{"formula": "W", "sg": "Im-3m", "case": "W vacancy at the 1/2⟨111⟩ edge dislocation, Burgers vector 1/2⟨111⟩, line along ⟨112⟩, glide plane (110), one defect per 7.7 Å of line", "xc": "DFT (PBEsol)", "lowest-energy site to core center distance [angstrom]": 0.9, "excess Voronoi volume of its most stable site in the clean dislocation core [%]": -2.8}
{"formula": "N vacancy near the interface of Si3N4 on the polar faces of Al0.25Ga0.75N", "case": "1.4 Å into the Al0.25Ga0.75N from interface 1, the metal face, (0001), of Al0.25Ga0.75N against Si3N4, total charge +1, reaction: the N vacancy + H2 → 2 H on its cations", "xc": "r2SCAN meta-GGA", "remark": "one path at one site in one model; the start was held apart, and is no minimum; a doubtful saddle; no saddle lies above both ends; only H's modes are counted; not checked against measurements", "vibrational zero-point term in the forward activation barrier for ¹H [eV]": 0.000, "zero-point energy contribution to the forward reaction barrier for deuterium [eV]": 0.000, "ZPVE correction to the reverse reaction barrier with H [eV]": 0.059, "change in reverse barrier height due to zero-point energy, D case [eV]": 0.042, "ZPE correction to the reaction energy (H) [eV]": -0.059, "difference in zero-point energy between products and reactants, with deuterium [eV]": -0.042}
{"formula": "amorphous In-Ga oxide (In:Ga = 1:5)", "case": "Ga atom (neighbours O at 1.84, 1.85, 1.88 and 1.92 Å; nearest metal Ga at 2.94 Å; 2.39 Å from the defect) at an O vacancy (charge +2; the missing O was bonded to 1 In and 3 Ga; nearest metals In at 2.0 Å, Ga at 2.2 Å, Ga at 2.4 Å, Ga at 2.8 Å and Ga at 3.3 Å)", "xc": "LAK on r²SCAN geometries", "remark": "such values missed their lab check; a learned potential made the glass; includes a lasting rearrangement of the glass", "quadrupole interaction constant C_Q of the ⁷¹Ga nucleus [MHz]": 27.2, "EFG tensor asymmetry": 0.19}
{"formula": "the aqueous equilibrium [PtCl2(H2O)2] + Cl⁻ ⇌ [PtCl3(H2O)]⁻ + H2O", "xc": "ωB97M-V/SMD//B3LYP-D4 with 12 explicit outer waters", "remark": "this method missed its lab check; the method's mean absolute error on like measurements is 1.8 log units", "log K for binding at 25 °C": 3.8, "standard Gibbs free energy of reaction at 25 °C [kJ mol⁻¹]": -21.4}
{"formula": "InGaZnO4 (amorphous)", "case": "O atom (bonded to 2 In, 1 Ga and 1 Zn; 2.98 Å from the defect) at an O vacancy holding one H (charge +1; as H on metal; the missing O was bonded to 2 Ga and 1 Zn; nearest metals Ga at 1.8 Å, Zn at 1.8 Å, Ga at 2.9 Å, Zn at 3.8 Å and Ga at 3.9 Å)", "xc": "r2SCAN meta-GGA", "remark": "not checked against measurements; a learned potential made the glass; without the cell's charged background, about 0.2 eV higher per unit of positive charge; with the core hole its sign may differ", "O 1s binding energy shift in the initial-state approximation, relative to the O mean in the pristine film [eV]": 0.31, "O 1s BE shift (initial state only, same atom, defective minus pristine) [eV]": 0.07}
{"formula": "an isolated pair of neutral Sc and Kr atoms", "case": "lowest electronic state found", "xc": "scalar-relativistic r²SCAN", "highest occupied molecular orbital energy at a separation of 0.6 Å [eV]": -2.83, "highest occupied molecular orbital energy at a separation of 0.7 Å [eV]": -2.78, "highest occupied molecular orbital energy at a separation of 0.8 Å [eV]": -2.42, "highest occupied molecular orbital energy at a separation of 0.9 Å [eV]": -3.09, "highest occupied molecular orbital energy at a separation of 1 Å [eV]": -3.90, "highest occupied molecular orbital energy at a separation of 1.1 Å [eV]": -3.27}
{"formula": "CH3C(C)CHC(CH)CH3/Ru(10-15)", "xc": "r²SCAN+rVV10//rev-vdW-DF2", "remark": "the same calculation in rev-vdW-DF2 missed its lab check", "energy of formation from CH4(g) and H2(g) [eV]": 4.77}
{"formula": "rutile TiO2 with 2 Ti replaced by Sc and 2 O by F in a supercell of 8 formula units", "case": "lowest in energy of the configurations sampled, zero-stress P1 structure, undistorted rutile axes a ≤ b, monodomain at 0 K with strain held fixed", "xc": "r²SCAN+rVV10 with PBEsol's Born charges and ε∞", "remark": "this method missed its lab check; the cell is polar, so this may be a frozen ferroelectric's response; undoped rutile TiO2 comes out much too soft", "⟨εs⟩": 63.5, "static dielectric constant ε0 in the a direction": 72.7, "b-axis static dielectric constant": 71.3, "c-axis static κ": 46.4}
{"formula": "wurtzite zinc(II) oxide", "case": "substitutional N impurity at the O site paired with a substitutional N impurity at the O site (N_O–N_O), charge +1, spin 1/2, about C1 symmetry, nucleus: Zn with 3 O at 1.92 to 1.93 Å and 1 N at 2.11 Å, 2.82 Å from the atom with the most spin", "xc": "PBEsol on HSE06 geometries", "remark": "this charge is never the stable one; the isotropic part lacks core polarization", "isotropic part of the zinc-67 hyperfine coupling [MHz]": 35.3, "b(⁶⁷Zn) (hyperfine convention A∥ = a + 2b) [MHz]": 3.10}
{"formula": "SiO2(101) (α-cristobalite, 4.9 single silanols/nm²)", "case": "band of the O-H stretch of weakly hydrogen-bonded OH bonded to Si (the lower in wavenumber of 2 such; one mode per cell) at the reacting site after the step Hf-O-H* + HfCl4 → Hf-O-HfCl3* + HCl (earlier: HfCl4 binds at O-H and loses Cl as HCl, then H2O replaces the grafted group's Cl with OH, releasing HCl (three times)), in-plane cell area of 1.6 nm²", "xc": "r²SCAN+rVV10", "remark": "not checked against measurements; the product may have lower forms", "IR intensity per cell with the field normal to the surface [km/mol]": 160}
{"formula": "dissociation of aqueous [ZrF2(OH)2(H2O)2] into H⁺ and [ZrF2(OH)3(H2O)]⁻", "xc": "ωB97M-V/SMD//B3LYP-D4 with 12 explicit outer waters plus a DLPNO-CCSD(T) correction found without them", "remark": "the same calculation in ωB97M-V/SMD missed its lab check; the method's mean absolute error on like measurements is 1.9 log units", "dissociation constant (pKa, 25 °C)": 6.7}
{"formula": "Si at the Σ11 (113) symmetric tilt grain boundary about [1-10] in bcc Mo", "case": "0.99 nm² per solute atom", "xc": "RPBE", "remark": "only its sign in r2SCAN was checked against measurements", "Rice-Wang embrittlement energy per solute atom, signed negative for embrittlers and positive for cohesion enhancers, solute not redistributed after cleavage [eV]": -0.24}
{"formula": "stack of α-In2Se3-type In2S3 (fourfold side up), α-In2Se3-type In2S3 (fourfold side down) and α-In2Se3-type In2S3 (fourfold side down) (bottom to top) in AcBbA BaAcB AbBcA stacking", "case": "bottom-up stacking notation, uppercase anions", "xc": "HSE06 on r²SCAN+rVV10 geometries", "remark": "not checked against measurements; rough, as the gap is nearly or fully closed", "valence-band maximum (VBM) aligned to the vacuum above the slab (at a fraction 0.25 of the Γ→M line) [eV]": -7.761, "layer-resolved VBM weight (layer 1, numbered bottom to top) [%]": 0.00, "layer-resolved VBM weight (layer 2, numbered bottom to top) [%]": 0.00, "layer-resolved VBM weight (layer 3, numbered bottom to top) [%]": 100, "CBM at Γ vs. vacuum (top surface) [eV]": -7.639, "fraction of the CBM probability density in layer 1 from the bottom [%]": 50}
{"formula": "antiparallel HfS2 bilayer undergoing an interlayer translation from the AbC AcB to the AbC BaC registry", "case": "-2% in-plane biaxial strain, sites labeled bottom to top, uppercase for anions and lowercase for cations", "xc": "r²SCAN+rVV10", "remark": "not checked against measurements", "Frenkel-Kontorova shear soliton energy [eV/nm]": 0.694, "formation energy of a tensile domain wall within the FK model [eV/nm]": 1.102, "tensile soliton width (Frenkel-Kontorova model) [nm]": 8.04}
{"formula": "the reaction Co(iPr-dad)2(g) + Al(CH3)3(g) → CoAl(s) + 5 CH3CCH(g) + 4 HCN(g) + 17/2 H2(g)", "case": "iPr-dad: 1,4-diisopropyl-1,4-diazabutadiene", "xc": "ωB97M(2) with measured sublimation enthalpies and rev-vdW-DF2's formation energy of the solid", "remark": "the same calculation in ωB97M-V missed its lab check", "enthalpy of reaction at 298 K [eV]": 15.14}
{"formula": "fragmentation of adsorbed WCl5 into adsorbed WCl4 and one chlorine adatom on the Si-terminated (112) face of tetragonal WSi2 with silicon predeposited at an areal density of 14.5 atoms/nm²", "case": "in-plane cell area 1.24 nm²", "xc": "optB88-vdW//rev-vdW-DF2", "remark": "the same calculation in rev-vdW-DF2 missed its lab check on clean surfaces' barriers; the search may have missed a lower arrangement of the layer", "ETS − EIS, with the adsorbed reactant as initial state [eV]": 0.17, "energy of the activated complex relative to the reactant in the gas phase [eV]": -2.75, "ΔETS relative to the clean surface (gas-phase reference for both) [eV]": 0.05}
{"formula": "boron carbide", "sg": "Cm, No. 8", "case": "substitutional As impurity at the C site (As_C), at the 2a Wyckoff position with 6 B nearest neighbours, average distance 1.74 Å", "xc": "r2SCAN meta-GGA", "arsenic Bader net charge at a total defect charge of +1 [e]": -0.74, "arsenic Bader net charge at a total defect charge of -1 [e]": -0.49}
{"formula": "the reaction CH2C(CH2)NH2* → CH2C(CH2)NH* + H* on Cu(111)", "xc": "harmonic transition-state theory on rev-vdW-DF2", "remark": "this method missed its lab check on barriers", "log10 of the forward rate constant in s⁻¹ at 200 °C": 0.1, "log10 of the forward rate constant in s⁻¹ at 300 °C": 2.3, "log10 of the forward rate constant in s⁻¹ at 400 °C": 4.0, "log10 of the reverse reaction rate per site in s⁻¹ at unit coverages and 300 °C": 6.6}
{"formula": "layered hexagonal GaN alloyed with In (25% of the cation sublattice), flat layers imposed", "case": "fully relaxed, single Ga36In12N48 SQS", "xc": "r²SCAN+rVV10", "effective coordination number of gallium": 3.5, "mean Ga bond length [angstrom]": 1.948, "effective coordination number of indium": 4.3, "mean In bond length [angstrom]": 2.156, "effective coordination number of nitrogen": 3.4, "mean N bond length [angstrom]": 1.984}
{"formula": "gas-phase dissociation GeMe2I2 → GeMeI2 + CH3", "xc": "PBE0-D3(BJ)//ωB97X-D3(BJ)", "remark": "not checked against measurements", "bond dissociation energy D_0 [eV]": 3.08}
{"formula": "amorphous TiO2 with 4.1 OH per nm²", "case": "reaction [C6H5N]H* + Ru(EtCp)2 → [C6H5N]Ru(EtCp)* + EtCpH (Ru(EtCp)2 = bis(ethylcyclopentadienyl)ruthenium) at a full inhibitor layer of aniline (bound by aniline + OH* → C6H6N* + H2O; 2.7 per nm²), less one molecule per cell,, 1.46 nm² cell, gas at 10 Pa", "xc": "transition-state theory on HSE06-D3(BJ)//r²SCAN+rVV10", "remark": "not checked against measurements; an unconfirmed saddle; one patch of a glass that a learned potential made; with estimated vibrations", "log10[k(250 °C)/s⁻¹] for the adsorbed precursor state reacting": -10.3}
{"formula": "single gas-phase pair of neutral Li and Mo atoms", "case": "lowest-lying electronic state obtained", "xc": "scalar-relativistic r²SCAN", "highest occupied molecular orbital energy at a separation of 1.4 Å [eV]": -3.60, "highest occupied molecular orbital energy at a separation of 1.5 Å [eV]": -3.40, "highest occupied molecular orbital energy at a separation of 1.6 Å [eV]": -3.06, "highest occupied molecular orbital energy at a separation of 1.8 Å [eV]": -3.62, "highest occupied molecular orbital energy at a separation of 2 Å [eV]": -3.54, "highest occupied molecular orbital energy at a separation of 2.2 Å [eV]": -3.51}
{"formula": "single gas-phase pair of neutral Cr and Ga atoms", "case": "lowest-energy state found, classical scattering from the repulsive branch, as a function of c.m. collision energy", "xc": "scalar-relativistic LDA", "remark": "not checked against measurements", "diffusion cross-section Q⁽¹⁾ at E = 100 eV [Å²]": 3.54, "diffusion cross-section Q⁽¹⁾ at E = 300 eV [Å²]": 2.14, "diffusion cross-section Q⁽¹⁾ at E = 1000 eV [Å²]": 1.10, "diffusion cross-section Q⁽¹⁾ at E = 3000 eV [Å²]": 0.570}
{"formula": "reaction Ir(MeCp)(chd)* → Ir(cyclo[C(CH2)CHCHCHCH])(chd)* + H* on Ir(111) precovered with 1.2 (MeCp) per nm²", "case": "1.61 nm² cell, chd: 1,3-cyclohexadiene", "xc": "harmonic transition-state theory on rev-vdW-DF2", "remark": "this method missed its lab check on clean surfaces' barriers; may be too fast, as any rise to the separated fragments isn't counted", "log10 of the forward rate constant in s⁻¹ at 200 °C": 6.1, "log10 of the forward rate constant in s⁻¹ at 300 °C": 7.2, "log10 of the forward rate constant in s⁻¹ at 400 °C": 8.0}
{"formula": "CoSi2", "sg": "Fm-3m", "case": "randomly placed Co vacancies, 12.1 per 100 lattice sites, or 36% of the Co sites, atoms at rest, averaged over directions", "xc": "LDA + Kubo-Greenwood on PBEsol geometries", "remark": "not checked against measurements", "residual electrical resistivity [μΩ-cm]": 98.0, "residual resistivity per unit defect concentration [μΩ cm per % of sites]": 8.1}
{"formula": "the aqueous equilibrium [Cu(C2H4NO2)(H2O)] ⇌ [Cu(C2H4NO2)(OH)]⁻ + H⁺", "case": "ligand, in any protonation state: glycinate", "xc": "PBE0-D3(BJ)/SMD//B3LYP-D4 with no outer waters and a literature proton hydration energy", "remark": "the same calculation in ωB97M-V/SMD missed its lab check; the method's mean absolute error on like measurements is 4.1 log units", "dissociation constant (pKa, 25 °C)": 12.0}
{"formula": "amorphous Si3N4 with 4.3 NH2 and 4.3 NH per 100 Å² of surface", "case": "reaction N-H* + HfCp(NMe2)3 → N-Hf(C5H5)(NMe2)2* + HNMe2 (HfCp(NMe2)3 = (cyclopentadienyl)tris(dimethylamido)hafnium) at a full inhibitor layer of butyltrihydroxysilane (bound by Si(nBu)(OH)3 + NH2* → SiC4H11O3* + NH3; 3.4 per nm²), A = 1.16 nm² per cell", "xc": "HSE06-D3(BJ)//r²SCAN+rVV10", "remark": "not checked against measurements; from a constrained structure, not a true saddle; its edge-sharing tetrahedra may be unusually reactive; one patch of a glass that a learned potential made; the slab has a lower form", "energy of the transition state with respect to the separated reactants [eV]": 6.46, "ΔE‡ (from the adsorbed state) [eV]": 7.16, "increase in TS energy caused by the inhibitor, relative to the uninhibited surface, each at its best site [eV]": 7.05}
{"formula": "otherwise H-terminated Si(001)-(2×1) with nonrebonded SB steps", "case": "reaction PH3(g) → PH2* + H* (dissociative adsorption) at two neighbouring atoms of a step's edge (bare Si and bare Si), A = 4.73 nm² per surface cell", "xc": "HSE06-D3(BJ)//r²SCAN+rVV10", "remark": "not checked against measurements", "E_ads of the unreacted molecule (negative = bound) [eV]": -1.14, "energy change on going from the separated reactants to the product [eV]": -2.58}
{"formula": "gas-phase ion-pair formation e⁻ + ZrCpH → ZrH⁺ + Cp⁻ + e⁻", "xc": "ωB97M-V//ωB97X-D3(BJ)", "remark": "not checked against measurements", "thermodynamic energy threshold E_thr at 0 K [eV]": 9.37}
{"formula": "Si (Fd-3m) with Bi on 1.56% of the Si sites (7.7×10²⁰ cm⁻³)", "case": "periodic array of neutral dopants, at the undoped r2SCAN lattice, no spin-orbit coupling", "xc": "TASK on r²SCAN geometries", "remark": "the same calculation in HSE06 missed its lab check", "calculated Eg(charged) − Eg(neutral) for the undoped host with as many extra electrons in jellium [eV]": -0.018, "m*e,opt of the undoped host at matched carrier density with jellium compensation [m_e]": 0.348, "unscreened plasma energy ħω_p of the undoped host at the same electron density in jellium [eV]": 1.75}
{"formula": "Ti2AlC", "sg": "P63/mmc", "case": "H trapped at a vacancy of Al, H next to 3 Ti", "xc": "RPBE on rescaled r²SCAN geometries", "remark": "not checked against measurements", "interstitial H–vacancy binding energy without zero-point correction (positive = attractive) [eV]": 0.65, "H–vacancy binding energy (relative to interstitial H, positive for attraction, with r2SCAN ZPE correction) [eV]": 0.69}
{"formula": "substitutional Sn at the Ta site 3.3 Å below the Si-terminated TaSi2(10-12) surface", "xc": "r²SCAN+rVV10 on rescaled rev-vdW-DF2 geometries", "remark": "the same calculation in rev-vdW-DF2 missed its lab check on pure metals; metastable, as a structure with a displaced host atom lies lower; reference state: metastable, as a structure with a displaced host atom lies lower", "segregation energy E_seg with respect to the same type of site at a depth of 4.2 Å (negative if this site is favoured) [eV]": -0.58}